Compound & Space group & Functional & Result \\
\hline
Ti₃Rh₆Sn₂Ge & Immm, #71 & r²SCAN & crystal density 9.849 g/cm^3; average nearest-neighbor distance 2.649 Å; a-axis lattice constant 4.093 Å; b-axis lattice constant 7.172 Å; lattice constant c 12.30 Å; average nearest-neighbor distance around Sn (CN = 12) 2.819 Å \\
FeCo₄Ir₇ & P2/m, #10 & r²SCAN & crystal density 17.38 g/cm^3; average nearest-neighbor distance 2.579 Å; a-axis lattice constant 5.292 Å; b-axis lattice constant 3.738 Å; lattice constant c 8.330 Å; conventional-cell β 108.3 degrees \\
Cd6Te5Se & Cm & r²SCAN & crystal density 5.635 g/cm^3; average nearest-neighbor distance 2.779 Å; a-axis lattice constant 16.99 Å; b-axis lattice constant 4.588 Å; lattice constant c 10.92 Å; conventional-cell β 105.6 degrees \\
HfZr₃N₄O₂ & Amm2, #38 & HSE & crystal density 5.128 g/cm^3; average nearest-neighbor distance 2.023 Å; a-axis lattice constant 5.645 Å; b-axis lattice constant 5.645 Å; lattice constant c 10.98 Å; average nearest-neighbor distance around Zr (CN = 5) 2.113 Å \\
AuCuAgIn₄ & P1, #1 & r²SCAN & crystal density 9.234 g/cm^3; average nearest-neighbor distance 2.780 Å; average nearest-neighbor distance around Ag (CN = 10) 2.851 Å; average nearest-neighbor distance around Cu (CN = 10) 2.831 Å \\
TaTi₂Fe & Ama2, #40 & r²SCAN & crystal density 9.073 g/cm^3; average nearest-neighbor distance 2.498 Å; a-axis lattice constant 5.034 Å; b-axis lattice constant 6.667 Å; lattice constant c 7.253 Å; average nearest-neighbor distance around Ta (CN = 14) 2.884 Å \\
Cs4Pb2Cl4I3Br & Amm2 & HSE & crystal density 4.117 g/cm^3; average nearest-neighbor distance 3.212 Å; a-axis lattice constant 8.078 Å; b-axis lattice constant 8.079 Å; lattice constant c 19.14 Å; average distance from Br to the nearest atom 2.975 Å \\
Ti₂MoN₃ & P4/mmm, #123 & r²SCAN & crystal density 5.578 g/cm^3; average nearest-neighbor distance 2.022 Å; average nearest-neighbor distance around Mo (CN = 4) 2.022 Å; average nearest-neighbor distance around Ti (CN = 4) 2.074 Å \\
In₇GaAl₂P₈Sb₂ & Pm, #6 & r²SCAN & crystal density 4.575 g/cm^3; average nearest-neighbor distance 2.503 Å; a-axis lattice constant 7.187 Å; b-axis lattice constant 4.181 Å; lattice constant c 17.30 Å; conventional-cell β 97.80 degrees \\
ZrCo₃Ni₃Si₆ & Cmm2, #35 & GGA-PBEsol & crystal density 6.596 g/cm^3; average nearest-neighbor distance 2.360 Å; a-axis lattice constant 4.875 Å; b-axis lattice constant 8.409 Å; lattice constant c 7.524 Å; average nearest-neighbor distance around Co (CN = 10) 2.417 Å \\
BaSr2CaO4 & P4/mmm & HSE & crystal density 4.915 g/cm^3; average nearest-neighbor distance 2.600 Å; a-axis lattice constant 5.200 Å; lattice constant c 5.205 Å; average nearest-neighbor distance around Sr (CN = 6) 2.601 Å; average nearest-neighbor distance around Ba (CN = 6) 2.601 Å \\
La4InGa3O12 & P-1 & HSE & crystal density 7.166 g/cm^3; average nearest-neighbor distance 2.071 Å; a-axis lattice constant 5.560 Å; b-axis lattice constant 5.633 Å; lattice constant c 7.928 Å; average nearest-neighbor distance around In (CN = 6) 2.133 Å \\